Simulation summary

When Ti4SiPd (space group P-6m2, No. 187) is calculated with WC, the DOS within ~0.2 eV of EF is 0.936 states/eV per atom.
We ran r2SCAN+D3(BJ) on a sheet of SnPt2Se3S3 (remark: doubtful) and found that its CBM depth below vacuum is 5.47 eV.
When SiZrO4 (space group I-4m2, No. 119) (ε_biax = -1.2% in the (001) plane) is calculated with DFT-PBE, the a-axis length is 3.708 angstrom, the cell length c is 10.07 angstrom, the crystallographic density Dx is 4.396 g cm⁻³, the mean distance to the closest neighbouring atom is 1.840 angstrom, the shortest O nearest-neighbour distance is 1.760 angstrom and the longest O bond length in the first coordination shell is 1.879 angstrom. Experiment gives unstrained SiZrO4 (zircon, I41/amd) a density of 4.7 g/cm³ (298 K).
When TiO2 (titanium dioxide) (space group Fm-3m, No. 225) (with the lattice vectors of ZrO2) is calculated with DFT-PBE, the electron effective mass m* is 0.97 m₀. In experiments on unstrained TiO2 (anatase, I41/amd), the electron mass is 1 m_e (single crystal).
We ran DFT-PBEsol on In3Cu5O4 (space group Cm) (-3% biaxial strain in the (010) plane, other dimensions held) and found that its mean distance to the closest neighbouring atom is 1.894 angstrom, its shortest O nearest-neighbour distance is 1.773 angstrom and its longest O bond length in the first coordination shell is 1.865 angstrom.
We ran DFT-PBEsol on the bismuth aluminum oxide Bi3AlO6 (space group R3, No. 146) (remark: doubtful) and found that its harmonic average of the effective mass of holes over crystal directions is 1.577 m₀.
We ran PBE+D3(BJ) on ordered In0.5Ga0.5Se (space group P63mc, No. 186) and found that its frequency of the lowest Γ-point optical mode (negative values denote imaginary frequencies) is 18.91 1/cm.
When the lanthanum scandium aluminum sulfide La2ScAlS6 (space group P4/mmm, No. 123) is calculated with DFT-r2SCAN, the atomic volume is 21.7 Å3/atom.
We ran DFT-PBEsol on Lu3CuS3Te2 (space group P-62m, No. 189) (remark: without LO-TO splitting) and found that its maximum zone-center phonon frequency (no LO-TO splitting) is 372 1/cm.
When ordered NiZnSb0.5As0.5 (space group P4mm, No. 99) is calculated with optB88-vdW, the frequency of the lowest Γ-point optical mode (negative values denote imaginary frequencies) is 90.87 1/cm.
When TaWAl intermetallic (space group P-6m2, No. 187) is calculated with EAM (force field) (remark: doubtful: the cell is unstable against strain in DFT), the elastic stiffness c11 is 237.2 GPa, the elastic stiffness c12 is 128.4 GPa, the elastic stiffness c13 is 61.10 GPa, the elastic stiffness c33 is 337.1 GPa and the elastic stiffness c44 is -14.71 GPa.
We ran GLLB-SC on Mg2GeSiN4 (space group Pc) (+4.5% shear strain between [100] and [010]) and found that its electron effective mass m* is 0.33 m₀.
We ran DFT-PBE on Nb2MnCoSb2 (space group R3m) (+1.5% uniaxial strain along [11-20]) and found that its atomic volume is 17.9 Å3/atom.
We ran DFT-PBEsol on the gallium aluminum phosphide GaAl2P3 (space group Imm2, No. 44) and found that its atomic volume is 20.4 Å3/atom.
We ran PBE0@PBE on 3R-tungsten disulfide and found that its calculated band gap Eg is 2.00 eV. In the lab, it shows an optical gap of 2.07 eV (3R).
When WAsO5 (space group Pnma, No. 62) is calculated with PET-MAD-S 1.6 (machine-learned potential) (remark: without LO-TO splitting), the maximum zone-center phonon frequency (no LO-TO splitting) is 944 1/cm.